Crystal	Case	Method	Remark	Result
single-layer SnS2 in contact with W(100)	-	r²SCAN+rVV10 with HSE06 band edges	the sheet didn't stay whole; this method failed a lab check: a barrier's change between two contacts, against spectra	electron barrier height 0.849 eV; hole barrier height 1.614 eV
Si(111) with a Sc5Si3 overlayer, with Mo segregation	-	r²SCAN with HSE06 band edges	this method failed its lab check	electron barrier height 0.31 eV; hole barrier height 0.81 eV
Tl(0001)/SnS(100) contact	-	r²SCAN+rVV10 with HSE06 band edges	this method failed a lab check: a barrier's change between two metals on one substrate	electron barrier height 0.25 eV; hole barrier height 0.98 eV
Bi_Si substitutional defect at the Si(110)/C49-TiSi2(021) interface	areal density 1.19 × 10¹⁴ cm⁻²	r2SCAN	an idealized interface; this method failed its lab check	n-type Schottky barrier Φ_Bn 0.29 eV; Φ_Bp 0.49 eV
La on InAlAs2(110)	-	r²SCAN with HSE06 band edges	this method failed a lab check: a barrier's change between two contacts on one III–V crystal; this method failed a lab check: a barrier's change between two nitrides or other such compounds on Si or Ge	electron barrier height 0.41 eV; hole barrier height 0.95 eV
single-layer ZrSe3 in contact with Sn(100)	-	r²SCAN+rVV10 with HSE06 band edges	the sheet didn't stay whole; this method failed a lab check: a barrier's change between two contacts, against spectra	electron barrier height 0.528 eV; hole barrier height 0.696 eV
NaF(001) with a Hf(0001) overlayer	-	r²SCAN+rVV10 with HSE06 band edges	-	electron barrier height 2.30 eV
amorphous Ca0.9Al0.1O1.05 on GaN	-	r²SCAN with hybrid band edges	a learned potential made the glass; this method failed a lab check: barrier for electrons	conduction band offset (Ca0.9Al0.1O1.05 minus GaN) 1.265 eV
BP(001) with a ScCu2Ga overlayer	-	r²SCAN with HSE06 band edges	this method failed its lab check	electron barrier height 0.58 eV; hole barrier height 1.36 eV
YF3(111) with a CoAl(110) overlayer	-	r²SCAN+rVV10 with HSE06 band edges	-	electron barrier height 3.77 eV
AlAs(001) with a CuAl2 overlayer	-	r²SCAN with HSE06 band edges	this method failed its lab check	electron barrier height 0.88 eV; hole barrier height 1.11 eV
C49-TiSi2(010)//Si0.5Ge0.5(001) interface, As on Ge/Si site	areal density 1.62 × 10¹⁴ cm⁻²	r2SCAN	an idealized interface; this method failed its lab check	n-type Schottky barrier Φ_Bn 0.48 eV; Φ_Bp 0.11 eV
Cu6Sn5(100)/Ca2Si(001) contact	-	r²SCAN+rVV10 with HSE06 band edges	this method failed a lab check: a barrier's change between two metals on one substrate	electron barrier height 0.64 eV; hole barrier height 0.04 eV
Hf2Pd on AlGaAs2(001)	-	r²SCAN with HSE06 band edges	this method failed its lab check	electron barrier height 0.82 eV; hole barrier height 0.92 eV
Ti3SiC2 on Ga2AsP(110)	-	r²SCAN with HSE06 band edges	this method failed a lab check: a barrier's change between two contacts on one III–V crystal; this method failed a lab check: a barrier's change between two nitrides or other such compounds on Si or Ge	electron barrier height 0.76 eV; hole barrier height 1.04 eV
SrAg5(10-10)/SrZn2P2(0001) contact	-	r²SCAN+rVV10 with HSE06 band edges	this method failed a lab check: a barrier's change between two metals on one substrate	electron barrier height 0.51 eV; hole barrier height 0.93 eV
diamond(001) with a MoB overlayer	-	r²SCAN with HSE06 band edges	this method failed its lab check	electron barrier height 4.70 eV; hole barrier height 0.59 eV
6H-SiC(0001) with a TiAl3 overlayer	-	r²SCAN with HSE06 band edges	this method failed its lab check	electron barrier height 1.28 eV; hole barrier height 1.63 eV
WC on AlAs(110)	-	r²SCAN with HSE06 band edges	this method failed a lab check: a barrier's change between two contacts on one III–V crystal; this method failed a lab check: a barrier's change between two nitrides or other such compounds on Si or Ge	electron barrier height 0.81 eV; hole barrier height 1.18 eV
O-terminated diamond(001) with a ScPd2Ga overlayer	-	r²SCAN with HSE06 band edges	this method failed its lab check	electron barrier height 3.34 eV; hole barrier height 1.96 eV
Sc2C(0001)/InP(110) contact	-	r²SCAN+rVV10 with HSE06 band edges	this method failed a lab check: a barrier's change between two metals on one substrate	electron barrier height 0.29 eV; hole barrier height 1.09 eV
Pm-3m PrMg(100) on Fm-3m RbBr(100)	-	r²SCAN+rVV10 with HSE06 band edges	this method failed a lab check: a barrier's change between two metals on one substrate; 4f levels left out	electron barrier height 0.30 eV; hole barrier height 5.06 eV
ZnO(10-10) with a W2B overlayer	-	r²SCAN with HSE06 band edges	this method failed its lab check	electron barrier height -0.06 eV; hole barrier height 2.56 eV
single-layer GeS in contact with VSe2	-	r²SCAN+rVV10 with HSE06 band edges	this method failed a lab check: a barrier's change between two contacts, against spectra	electron barrier height 1.845 eV; hole barrier height 0.554 eV